Computed values

| Crystal | Space group | Case | Method | Result |
|---|---|---|---|---|
| Bi₂SrLi₂Na₂ | R3̄m, No. 166 | - | r2SCAN+rVV10 | computed direct band gap 0.87 eV |
| LiGe₂Br₅ | C2/m, No. 12 | (401) face | r2SCAN+rVV10 | surface formation energy 0.16 J m-2 |
| Sn₂Cd₂CaBaP₄ | R3m, No. 160 | (0001) face | r2SCAN meta-GGA | surface formation energy 0.23 J m-2 |
| SnGa₂ZnP₄ | I4̄, No. 82 | - | HSE06 hybrid DFT | computed energy band gap 1.79 eV |
| Bi₂GeS₄ | R3̄m, No. 166 | - | r2SCAN+D4 | magnetization M 0.00 Bohr magnetons per atom |
| In4Se5 | C2 | temperature: 600, carriers: electrons, doping: 19 | AMSET, without screening, in r2SCAN with spin-orbit coupling | μ_e (AMSET, 600 K) 10 cm²/(V s); AMSET-predicted Seebeck coefficient α at 600 K for 10¹⁹ cm⁻³ electron doping -403 μV/K; AMSET power factor at 600 K and optimal electron doping 7.8 μW/(cm K²) |
| Ta8MoGa2Sn | P-3m1 | - | r2SCAN meta-GGA | heat of formation 0.04 eV atom⁻¹ |
| Zr2CN | I41/amd | - | r2SCAN meta-GGA | principal plasma energy ratio ħω_p,mid/ħω_p,max 1; planar-surface α_s 43 %; T_vis (daylight, 10 nm thick film) 67 %; plasmonic quality factor −ε_1/ε_2 at 633 nm 0.38; optical reflectance for 633 nm light 38 %; absolute reflectance anisotropy between polarizations at 633 nm 8 points |
| PdCoBi₂O₅ | P2/m, No. 10 | - | r2SCAN+U | modulus of rigidity 22 GPa; Young's modulus 61 GPa |
| Al₂KGeAs | P3̄m1, No. 164 | - | r2SCAN+rVV10 | incompressibility 45 GPa |
| CuKCl₄ | I4/mcm, No. 140 | - | r2SCAN+U+rVV10 | V/N 26.2 Å^3/atom |
| Al₂Sr₂BaGe₂ | Immm, No. 71 | - | r2SCAN meta-GGA | r2SCAN resistivity of a square wire of width 8 nm at 300 K 53.0 μΩ cm |
| Mo₂Zr₂C₃ | C2/m, No. 12 | (201) face | r2SCAN meta-GGA | surface formation energy 2.30 J m-2 |
| V3N | C2221 | (041) surface | r2SCAN meta-GGA | work function φ 3.56 eV |
| RuTeSe | Pca21 | - | HSE06 hybrid DFT | computed energy band gap 0.94 eV |
| gallium(III) selenide (Ga₂Se₃) | Cmc2₁, No. 36 | (130) face | r2SCAN+rVV10 | surface formation energy 0.43 J m-2 |